First-principles data

P-3m1 Ho2O2Se(0001) on I-42d CuGaS2(101) was studied in r2SCAN+rVV10 with HSE06 band edges (remark: 4f levels left out), where its valence band offset of the film with respect to the substrate equals 0.192 eV and its conduction band offset of the film with respect to the substrate equals 0.971 eV. Within r2SCAN+rVV10 with HSE06 band edges, an orthorhombic ScAlN2(110) [wurtzite (10-10)]/tetragonal BaTiO3(110) heterostructure is found to have a valence band offset of the film with respect to the substrate of 2.49 eV and a conduction band offset of the film with respect to the substrate of 3.41 eV. cubic Ti3AlN(100) on top of cubic RuAl(100) was studied in r2SCAN+rVV10, where its ideal work of separation (W_sep) equals 7.48 J/m2, its shortest interfacial contact distance equals 2.50 Å and its ΔΦ (film relative to the substrate) equals -0.630 eV. a tetragonal Cu2WS4(001)/cubic GaAs(110) heterostructure, lattice match 2 was studied in r2SCAN+rVV10 with HSE06 band edges, where its valence band offset of the film with respect to the substrate equals -1.39 eV and its conduction band offset of the film with respect to the substrate equals -0.393 eV. Within r2SCAN+rVV10, tetragonal In(101) on top of tetragonal W2B(001) is found to have an ideal work of separation (W_sep) of 2.80 J/m2, a shortest interfacial contact distance of 2.82 Å and a ΔΦ (film relative to the substrate) of -1.16 eV. Within r2SCAN+rVV10, P63/m Ca5P3O12F(10-11) on R-3c Al2O3(01-12), fit 2 is found to have an ideal work of separation (W_sep) of 1.14 J/m2, a shortest interfacial contact distance of 1.82 Å and an interface dipole of -1.54 eV. cubic ZnGa2O4(110) on top of cubic PtAs2(110), lattice match 2 was studied in r2SCAN+rVV10, where its ideal work of separation (W_sep) equals 1.32 J/m2, its shortest interfacial contact distance equals 2.07 Å and its interface dipole equals 0.684 eV. Within r2SCAN+rVV10, cubic MgS(100) on top of cubic SrO(100), lattice match 2 is found to have an ideal work of separation (W_sep) of 0.518 J/m2, a shortest interfacial contact distance of 1.97 Å and an interface dipole of 1.54 eV. Within r2SCAN+rVV10 with HSE06 band edges, Im-3m V(110) on Fm-3m CaF2(111) (remark: this method failed a lab check: a barrier's change between two metals on one substrate) is found to have a Schottky barrier to the conduction band of 2.96 eV and a Schottky barrier to the valence band of 6.53 eV. Within r2SCAN+rVV10, hexagonal AuSn(0001) on top of tetragonal ZrO2(001), lattice match 3 is found to have a shortest interfacial contact distance of 2.25 Å. Cu3FeS4 (I-42m) was studied in r2SCAN meta-GGA, where its ΔH_f equals -0.41 eV per atom. Within r2SCAN+rVV10, tetragonal CoF2(110) on top of 4H SiC(10-10) is found to have an ideal work of separation (W_sep) of 2.16 J/m2, a shortest interfacial contact distance of 1.62 Å and an interface dipole of 0.376 eV. Within r2SCAN+rVV10 with HSE06 band edges, P-1 HfZrO4(101) [baddeleyite (-101)] on P21/c BaO2H2(001) is found to have a valence band offset of the film with respect to the substrate of 0.224 eV and a conduction band offset of the film with respect to the substrate of -0.887 eV. Fm-3m TiN(100) on R-3m RbTbS2(10-14) was studied in r2SCAN+rVV10 (remark: this method failed a lab check: work of separation), where its ideal work of separation (W_sep) equals 0.736 J/m2. Within r2SCAN+rVV10, hexagonal WN(10-10) on top of orthorhombic Sb2Se3(100) is found to have a shortest interfacial contact distance of 3.19 Å and an interface dipole of 0.332 eV. orthorhombic SrCO3(001) on top of hexagonal MoTe2(0001) was studied in r2SCAN+rVV10, where its ideal work of separation (W_sep) equals 0.296 J/m2, its shortest interfacial contact distance equals 3.21 Å and its interface dipole equals -0.395 eV. Within r2SCAN+rVV10, P-3m1 PtSe2(0001) on Fm-3m PbSe(100) is found to have a shortest interfacial contact distance of 3.50 Å and an interface dipole of 0.423 eV. cubic TmAu(110) on top of cubic Cu(110), lattice match 3 was studied in r2SCAN+rVV10, where its ideal work of separation (W_sep) equals 2.72 J/m2, its shortest interfacial contact distance equals 2.52 Å and its ΔΦ (film relative to the substrate) equals -1.01 eV. Within HSE06 hybrid DFT, KY(CO3)2 (C2/c) is found to have a theoretical E_gap of 6.19 eV. I4/mmm CaO2(001) on P-4m2 InGaAs2(100) [zincblende (110)], fit 2 was studied in r2SCAN+rVV10, where its ideal work of separation (W_sep) equals 0.835 J/m2, its shortest interfacial contact distance equals 1.73 Å and its interface dipole equals -0.188 eV. Within r2SCAN+rVV10, orthorhombic Cu2SnTe3(010) on top of tetragonal AlInP2(001) [zincblende (100)] is found to have a shortest interfacial contact distance of 2.23 Å and an interface dipole of -0.218 eV. rhombohedral BiAlO3(11-20) on top of cubic SiGe(110) was studied in r2SCAN+rVV10, where its ideal work of separation (W_sep) equals 2.46 J/m2, its shortest interfacial contact distance equals 1.66 Å and its interface dipole equals -0.860 eV. Within HSE06 + spin-orbit coupling, an Al0.4375Ga0.5625As/Ge heterostructure on Al0.3125Ga0.6875As(110) is found to have a valence band offset of the first layer with respect to the second layer of -0.881 eV, a theoretical bandgap of the first layer of 1.91 eV and a theoretical bandgap of the second layer of 0.700 eV. a cubic ZnSe(110)/orthorhombic Bi2Al4O9(100) heterostructure, lattice match 2 was studied in r2SCAN+rVV10 with HSE06 band edges, where its valence band offset of the film with respect to the substrate equals 1.56 eV and its conduction band offset of the film with respect to the substrate equals 0.0412 eV. Pnma SrH2(100) on F-43m GaAs(110) was studied in r2SCAN+rVV10, where its ideal work of separation (W_sep) equals 1.26 J/m2, its shortest interfacial contact distance equals 1.64 Å and its interface dipole equals -1.52 eV. tetragonal TaBO4(110) on top of tetragonal AgGaSe2(110) was studied in r2SCAN+rVV10, where its ideal work of separation (W_sep) equals 0.579 J/m2, its shortest interfacial contact distance equals 1.88 Å and its interface dipole equals 0.497 eV. a tetragonal La2O2Te(102)/cubic CaS(100) heterostructure was studied in r2SCAN+rVV10 with HSE06 band edges, where its valence band offset of the film with respect to the substrate equals 1.22 eV and its conduction band offset of the film with respect to the substrate equals 0.444 eV. Within r2SCAN+rVV10, rhombohedral RbYS2(10-14) on top of cubic InP(110) is found to have an ideal work of separation (W_sep) of 0.623 J/m2, a shortest interfacial contact distance of 2.62 Å and an interface dipole of -1.41 eV. Within HSE06 with r2SCAN's spin-orbit shift, the 2D heterostructure MoTeSe/HfSe2 is found to have a theoretical bandgap of the bottom layer of 1.13 eV and a theoretical bandgap of the top layer of 1.59 eV. Within r2SCAN+rVV10 with HSE06 band edges, P-31m InSiTe3(0001) on Fm-3m SrF2(111) is found to have a valence band offset of the film with respect to the substrate of 3.77 eV and a conduction band offset of the film with respect to the substrate of -4.43 eV. Within r2SCAN meta-GGA, Zr3N2 (R-3c) is found to have a net magnetization of 0.00 μB per atom. Within r2SCAN+rVV10, tetragonal MoO2(100) on top of rhombohedral CdCN2(01-12), lattice match 2 (remark: this method failed a lab check: work of separation) is found to have an ideal work of separation (W_sep) of 0.652 J/m2.